DFT results

[DFT-r2SCAN] Ti2VCu3 [P3m1]: near-Fermi-level density of states (DOS, window half-width ≈ 0.2 eV) = 0.951 states/eV per atom
[DFT-PBEsol] orthorhombic Fe₄Co₃Pt [Cmmm], under uniaxial strain of -1% in the [010] direction: volume = 12 Å³ per atom
[DFT-PBE] Nb₂Se₃Te, ultrathin sheet: mean nearest-neighbour (NN) spacing = 2.641 Å, thickness between the outermost atoms = 3.592 Å, unit-cell parameter a = 3.526 Å, b-axis lattice constant = 6.124 Å, average distance from the Nb site to its 6 nearest neighbors = 2.666 Å
[rVV10] monoclinic Li₅TaO₅ [C2/m], under uniaxial strain of +0.75% in the [100] direction: strain energy = 0.173 meV/atom, stress along the uniaxial loading direction (positive for tension) = 1.036 GPa